Computed values

With HISS+SOC, we obtain for a nanosheet of MoWSeTe3 (remark: doubtful) an E_vac − E_CBM of 3.95 eV.

Calculations on the (11-20) surface of SrMg5P4 [P-3m1] (8.4 Å film) with HSE06 hybrid DFT yield an E_vac − E_CBM of 2.70 eV.

Calculations on KHBr2(11-20) [P63/mmc] (7.7 Å film) with GGA-PBEsol yield an E_vac − E_CBM of 1.75 eV.

With N12, we obtain for the (11-20) surface of InGa4N2As3 [R3m] (5.6 Å film) (remark: doubtful: the cell's symmetry or starting geometry may have kept it from a lower structure) an E_vac − E_CBM of 4.10 eV.

With r2SCAN meta-GGA, we obtain for the (010) surface of Mg2ZnO3 [Cmmm] (6.4 Å film) an E_vac − E_CBM of 2.55 eV.

With rMS-RPBEl, we obtain for a nanosheet of BiSb5Se6Te3 [Cm] (1 layer) an E_vac − E_CBM of 4.52 eV.

Calculations on Cd3Mg2Te5(11-20) [R3m] (9.2 Å film) with PBEsol+D3 yield an E_vac − E_CBM of 3.62 eV.

With GGA-PBEsol, we obtain for Sr5N2S2(010) [C2/m] (4.9 Å film) an E_vac − E_CBM of 2.27 eV.

With r2SCAN meta-GGA, we obtain for a sheet of GeSb2Te4 (remark: doubtful) an E_vac − E_CBM of 4.72 eV.

Calculations on the (001) surface of Li2O [P42/mnm] (4.6 Å film) with HISS yield an E_vac − E_CBM of 1.57 eV.

Calculations on a nanosheet of InSn2SbSe5 [Cmc21] (2 layers) with rVV10 yield an E_vac − E_CBM of 3.94 eV.

Calculations on a nanosheet of InYI6 [C2] (3 layers) with rVV10 yield an E_vac − E_CBM of 5.06 eV.

With LDA+U, we obtain for a sheet of ZrS2 an E_vac − E_CBM of 5.51 eV.

With HSE06 hybrid DFT, we obtain for ZnNi4O5(001) [Immm] (7.3 Å film) (remark: not the ground state; doubtful) an E_vac − E_CBM of 3.51 eV.

Calculations on GaCsH4(100) [Pnma] (9.9 Å film) with HISS+SOC yield an E_vac − E_CBM of 1.00 eV.

With vdW-DF2, we obtain for the (11-20) surface of In3AlN3P [P3m1] (8.9 Å film) an E_vac − E_CBM of 4.65 eV.